DFT results

## bare Mo(110), bis(diethylamino)silane adsorbed on a full inhibitor layer of butanethiol (bound by BuSH → C4H9S* + ½ H2; 5.9 per nm²), less one molecule per cell,, 1.54 nm² cell, gas at 10 Pa
transition-state theory on optB88-vdW//r2SCAN+rVV10 results
remark: not checked against measurements; with estimated vibrations
log₁₀ of the equilibrium fractional surface coverage of the undissociated molecule at 250 °C, reactions excluded: -8.3

## amorphous SiO2 with 4.1 OH per nm², tetrakis(tert-butoxo)hafnium adsorbed on a full inhibitor layer of trimethoxy(propyl)silane (bound by Si(nPr)(OMe)3 + H* → SiC5H13O2* + CH4O; 2.8 per nm²), less one molecule per cell,, 1.45 nm² cell, gas at 10 Pa
transition-state theory on rev-vdW-DF2//r2SCAN+rVV10 results
remark: not checked against measurements; crowded by its periodic images; one patch of a glass that a learned potential made; the slab has a lower form; with estimated vibrations
log₁₀ of the equilibrium fractional surface coverage of the undissociated molecule at 250 °C, reactions excluded: -9.3

## NH2/NH-terminated amorphous Si3N4 (4.3 NH2/nm², 4.3 NH/nm²), bis(cyclopentadienyl)dihydridomolybdenum adsorbed, 1.16 nm² cell, gas at 10 Pa
transition-state theory on ωB97M-V//r2SCAN+rVV10 results
remark: not checked against measurements; one patch of a glass that a learned potential made; the slab has a lower form
log₁₀ of the equilibrium fractional surface coverage of the undissociated molecule at 250 °C, reactions excluded: -4.9

## bare (100) face of TiN, tricarbonyl(2,3-dimethylbutadiene)ruthenium adsorbed on a full inhibitor layer of 3-hexyne (bound by hexyne → C6H9* + ½ H2; 2.8 per nm²), less one molecule per cell,, 1.78 nm² cell, gas at 10 Pa
transition-state theory on r2SCAN+rVV10 results
remark: not checked against measurements; its electronic state is in doubt; the adsorbed precursor has a lower state, perhaps behind a barrier; with estimated vibrations
log₁₀ of the equilibrium fractional surface coverage of the undissociated molecule at 250 °C, reactions excluded: -7.1

## bare W(110), bis(ethylbenzene)molybdenum adsorbed on a full inhibitor layer of trimethoxy(propyl)silane (bound by Si(nPr)(OMe)3 → SiC5H13O2* + CH2O* + ½ H2; 2.0 per nm²), less one molecule per cell,, 1.48 nm² cell, gas at 10 Pa
transition-state theory on optB88-vdW//r2SCAN+rVV10 results
remark: not checked against measurements; the reference layer relaxed to a lower form; with estimated vibrations
log₁₀ of the equilibrium fractional surface coverage of the undissociated molecule at 250 °C, reactions excluded: -3.2

## a-TiO2 with an OH site density of 4.1 sites/nm², MoOF4 adsorbed, 1.46 nm² cell, gas at 10 Pa
transition-state theory on rev-vdW-DF2//r2SCAN+rVV10 results
remark: not checked against measurements; one patch of a glass that a learned potential made
log₁₀ of the equilibrium fractional surface coverage of the undissociated molecule at 250 °C, reactions excluded: -4.2

## a-InGaZnO4 with an OH site density of 6.9 sites/nm², tricarbonyl(trimethylenemethane)ruthenium adsorbed on a full inhibitor layer of (dimethylamino)trimethylsilane (bound by SiMe3(NMe2) + H* → SiC3H9* + C2H7N; 3.4 per nm²), 1.16 nm² cell, gas at 10 Pa
transition-state theory on rev-vdW-DF2//r2SCAN+rVV10 results
remark: not checked against measurements; one patch of a glass that a learned potential made; the slab has a lower form; with estimated vibrations
log₁₀ of the equilibrium fractional surface coverage of the undissociated molecule at 250 °C, reactions excluded: -10.9

## AlN(0001), with NH2 on three in four of the top Al atoms and NH3 on the rest, tris(acetylacetonato)ruthenium adsorbed, 1.00 nm² cell, gas at 10 Pa
transition-state theory on rev-vdW-DF2//r2SCAN+rVV10 results
remark: not checked against measurements; crowded by its periodic images; the polar slab has an unscreened field
log₁₀ of the equilibrium fractional surface coverage of the undissociated molecule at 250 °C, reactions excluded: -10.1

## bare (0001) face of ruthenium, (1-ethyl-1,4-cyclohexadiene)(ethylbenzene)ruthenium adsorbed on a full inhibitor layer of ethanol (bound by EtOH → C2H5O* + ½ H2; 5.7 per nm²), 1.57 nm² cell, gas at 10 Pa
transition-state theory on optB88-vdW//r2SCAN+rVV10 results
remark: not checked against measurements; with estimated vibrations
log₁₀ of the equilibrium fractional surface coverage of the undissociated molecule at 250 °C, reactions excluded: -6.7

## a-HfO2 with an OH site density of 6.7 sites/nm², MoCl5 adsorbed on a full inhibitor layer of (dimethylamino)trimethylsilane (bound by SiMe3(NMe2) + H* → SiC3H9* + C2H7N; 2.5 per nm²), less one molecule per cell,, 1.19 nm² cell, gas at 10 Pa
transition-state theory on r2SCAN+rVV10 results
remark: not checked against measurements; one patch of a glass that a learned potential made; with estimated vibrations
log₁₀ of the equilibrium fractional surface coverage of the undissociated molecule at 400 °C, reactions excluded: 0.0

## amorphous Ta2O5 with 4.7 OH per nm², bis(ethylcyclopentadienyl)ruthenium adsorbed on a full inhibitor layer of butylphosphonic acid (bound by BuPO3H2 + OH* → PC4H10O3* + H2O; 4.7 per nm²), less one molecule per cell,, 1.27 nm² cell, gas at 10 Pa
transition-state theory on optB88-vdW//r2SCAN+rVV10 results
remark: not checked against measurements; one patch of a glass that a learned potential made; the reference layer relaxed to a lower form; the slab has a lower form; with estimated vibrations
log₁₀ of the equilibrium fractional surface coverage of the undissociated molecule at 250 °C, reactions excluded: -5.4

## bare Cu(111), tricarbonyl(cycloheptatriene)molybdenum adsorbed, 0.88 nm² cell, gas at 10 Pa
transition-state theory on r2SCAN+rVV10 results
remark: the adsorbed molecule has a nearly broken bond
log₁₀ of the equilibrium fractional surface coverage of the undissociated molecule at 250 °C, reactions excluded: -0.8

## a-Al2O3 with an OH site density of 7.2 sites/nm², Mo(CO)6 adsorbed on a full inhibitor layer of bis(dimethylamino)dimethylsilane (bound by SiMe2(NMe2)2 + H* → SiC4H12N* + C2H7N; 1.8 per nm²), 1.11 nm² cell, gas at 10 Pa
transition-state theory on r2SCAN+rVV10 results
remark: not checked against measurements; one patch of a glass that a learned potential made; the slab has a lower form; with estimated vibrations
log₁₀ of the equilibrium fractional surface coverage of the undissociated molecule at 250 °C, reactions excluded: -8.2

## wurtzite-type CoO(0001) surface with a bridging OH coverage of 5.7 nm⁻² (model of the native oxide of Co), MoCl5 adsorbed, 1.40 nm² cell, gas at 10 Pa
transition-state theory on optB88-vdW//r2SCAN+rVV10 results
remark: not checked against measurements; includes a rearrangement of the surface; this method nearly closes the oxide's gap
log₁₀ of the equilibrium fractional surface coverage of the undissociated molecule at 250 °C, reactions excluded: 0.0